{"compound": "slab model of the tetragonal HfO₂ (112) surface (P42/nmc, free-standing, 8 cation layers)", "system": "hkl in the 3.6 × 3.6 × 5.2 Å cell setting, O → 2 F substitution at a coverage of 1 per 36 Å² on each surface", "method": "one-shot HSE06 on r2SCAN+rVV10 orbitals and geometries", "remark": "not checked against measurements", "bulk energy difference ΔE, parent phase minus monoclinic (P21/c) phase [meV per cation]": 155.5}
{"compound": "S substituting for Ru at the Σ3 (111)[1-10] symmetric tilt grain boundary in CsCl-type RuAl", "system": "6.49 solute atoms per nm²", "method": "PBEsol + Landauer transport", "remark": "the same calculation in r2SCAN missed its lab check on pure metals' clean boundaries; the solute changed the boundary's structure; the functionals differ widely on the added resistance; may not be converged", "additional specific resistance due to the solute [fΩ m²]": -0.1, "areal resistance [fΩ m²]": 1.40, "⟨R⟩, average electron reflection probability [%]": 65.9, "Landauer G/A [×10¹⁵ S/m²]": 0.4721}
{"compound": "thermal ALD of Ir on Ir(111) from Ir(EtCp)(chd), then O2, then CH3OH", "system": "doses: 10 Pa for 2 s then 100 Pa for 10 s then 100 Pa for 10 s, with 5 s purges, chd: 1,3-cyclohexadiene", "method": "a mean-field microkinetic model on optB88-vdW//rev-vdW-DF2 (worse than guessing on published processes)", "remark": "this model missed its lab check; the model has no sink for the precursor's carbon, so any that stays limits growth; no growth of Ir, with solid C favoured; that may be false, as this functional puts deposition too far uphill", "net Ir GPC at 100 °C [atoms/nm²]": 0.00, "net Ir GPC at 200 °C [atoms/nm²]": 0.00, "net Ir GPC at 300 °C [atoms/nm²]": 0.00}
{"compound": "an isolated pair of neutral Na and Mg atoms", "system": "lowest electronic state found", "method": "scalar-relativistic r2SCAN", "energy spacing of the two most stable electronic configurations identified at an interatomic distance of 0.1 Å [eV]": 0.60, "energy spacing of the two most stable electronic configurations identified at an interatomic distance of 0.125 Å [eV]": 0.71, "energy spacing of the two most stable electronic configurations identified at an interatomic distance of 0.25 Å [eV]": 0.74, "energy spacing of the two most stable electronic configurations identified at an interatomic distance of 0.6 Å [eV]": 0.14, "energy spacing of the two most stable electronic configurations identified at an interatomic distance of 0.8 Å [eV]": 0.75, "energy spacing of the two most stable electronic configurations identified at an interatomic distance of 0.9 Å [eV]": 0.46}
{"compound": "isolated neutral Kr–Rh atom pair", "system": "lowest-energy electronic solution found, classical scattering integral over the repulsive part of the pair potential, energy as E_CM", "method": "scalar-relativistic ωB97M-V", "remark": "not checked against measurements", "cross section for momentum transfer at an energy of 100 eV [Å²]": 4.65, "cross section for momentum transfer at an energy of 300 eV [Å²]": 3.00, "cross section for momentum transfer at an energy of 1000 eV [Å²]": 1.67, "cross section for momentum transfer at an energy of 3000 eV [Å²]": 0.868}
{"compound": "CH₃CHCH₃* → CH₃CCH₃* + H* on the Al-terminated Al₃Ti(110) surface", "method": "r2SCAN+rVV10//rev-vdW-DF2", "remark": "the same calculation in rev-vdW-DF2 missed its lab check", "activation barrier relative to the adsorbed reactant [eV]": 1.44}
{"compound": "amorphous In-Ga oxide (In:Ga = 3:1)", "system": "In atom (bonded to 6 O at 2.10 to 2.30 Å), defect-free, quenched sample 4", "method": "r2SCAN meta-GGA", "remark": "such values missed their lab check, which had only other elements; a learned potential made the glass; the sign means little, as η is near 1", "quadrupole coupling constant C_Q of ¹¹⁵In [MHz]": 201, "EFG tensor asymmetry": 0.90}
{"compound": "Ni₂Si", "space_group": "Pnma, #62", "system": "Si-on-Ni antisite (Si_Ni), crystallographic site, multiplicity 4, oriented site-symmetry symbol .m., lowest-energy form of this kind found", "method": "PBEsol + dilute-defect thermodynamics", "remark": "not checked against measurements", "Arrhenius formation energy at 300 °C at exact stoichiometry [eV]": 2.33, "E_f^eff (300 °C, 0.2 at.% excess Ni) [eV]": 3.24, "E_f^eff (300 °C, 0.2 at.% excess Si) [eV]": -0.06}
{"compound": "the gas-phase reaction Ga(mmp) → Ga + mmp", "system": "mmp: 1-methoxy-2-methyl-2-propoxo", "method": "a collision-limit estimate on PBE0-D3(BJ)", "remark": "not checked against measurements", "log₁₀ of the upper-bound high-pressure-limit rate coefficient in s⁻¹ at 200 °C": -27.8, "log₁₀ of the upper-bound high-pressure-limit rate coefficient in s⁻¹ at 300 °C": -20.0, "log₁₀ of the upper-bound high-pressure-limit rate coefficient in s⁻¹ at 400 °C": -14.5}
{"compound": "amorphous InGaZnO4 of low density (5.53 g/cm³)", "system": "Ga atom (bonded to 4 O; 3.56 Å from the defect) at interstitial H (charge -1; as H on metal; nearest metals Zn at 1.6 Å, Zn at 1.7 Å, Zn at 2.9 Å, Zn at 3.1 Å and In at 3.3 Å)", "method": "r2SCAN meta-GGA", "remark": "such values missed their lab check; a learned potential made the glass; usually not the lowest form at this charge", "⁷¹Ga quadrupole coupling constant (C_Q) [MHz]": 18.9, "EFG tensor asymmetry": 0.63}
{"compound": "gaseous RuO3⁻", "system": "doublet, anion of: ruthenium trioxide", "method": "PBE0-D3(BJ)//ωB97X-D3(BJ)", "ΔE_el(doublet → quartet) [eV]": 0.34}
{"compound": "the aqueous equilibrium [VO2(OH)2]⁻ + H3PO4 ⇌ [VO2(H2PO4)(OH)]⁻ + H2O", "system": "ligand, in any protonation state: phosphate", "method": "ωB97M-V/SMD//B3LYP-D4 with no outer waters", "remark": "not checked against measurements, and ωB97M-V/SMD's mean absolute error on binding constants is 8.1 log units", "log K at 25 °C": 4.6, "standard molar Gibbs energy of reaction at 25 °C [kJ mol⁻¹]": -26.0}
{"compound": "water attack facilitated by HF(aq) on the SiN_x model cluster SiF₃-NHSiH₃ with rupture of the Si–N bond", "system": "3 extra explicit H2O, [etchant] = 1 M, associative pathway", "method": "PBE0-D3(BJ)/SMD//B3LYP-D4", "remark": "this method missed its lab check; no saddle was found, so a constrained structure stands in for it", "Gibbs free energy of TS3 (Si-N bond cleavage) relative to the separated reactants at 25 °C [kJ mol⁻¹]": 3.6}
{"compound": "interstitial H near the interfaces of SiO₂ on 4H-SiC(0001) and (000-1)", "system": "4.7 Å into the 4H-SiC from interface 2, the C face, (000-1), of 4H-SiC against SiO2, bonded to 1 C + 1 Si at charge +1, bonded to 3 Si at charge -1", "method": "HSE06 hybrid DFT", "remark": "one site in one model; this method missed its lab check; includes rebonding", "offset ΔQ of the potential energy minima in the configuration coordinate diagram, +1/-1 [amu^½ Å]": 3.4}
{"compound": "180° ferroelectric domain wall lying in the (101̄0) plane of wurtzite Al₀.₅₈₃Sc₀.₄₁₇N", "system": "zigzag-type IDB*, one random solid-solution snapshot, N = 216 sites", "method": "r2SCAN+rVV10", "remark": "not checked against measurements", "domain wall formation energy per unit area [mJ/m²]": 166, "mean DW migration barrier, planar wall, per step [mJ/m²]": 236}
{"compound": "ordered Hf₀.₅Zr₀.₅O₂", "space_group": "Pc, #7", "system": "Hf-site Si complexed with an O vacancy (Si_Hf–V_O), -2 charge state, polar o-phase, Hf and Zr ordered on alternate (001) planes, O site with O–Hf = 2.04–2.13 Å (×2) and O–Zr = 2.17 Å (×1)", "method": "r2SCAN meta-GGA", "QTAIM charge of a single O atom 3.1 Å away from the defect centre [e]": -1.30, "QTAIM charge of a single Zr atom 3.2 Å away from the defect centre [e]": 2.42, "average Bader charge of 3 O atoms 3.2 Å from the defect center [e]": -1.34, "q_Bader(O) for one atom 3.3 Å from the defect center (lower of 2 distinct values at this distance) [e]": -1.37, "net Bader charge of one oxygen atom located 3.3 Å from the center of the defect, for the higher-valued of 2 kinds of site there [e]": -1.28, "QTAIM charge of a single O atom 3.6 Å away from the defect centre [e]": -1.34}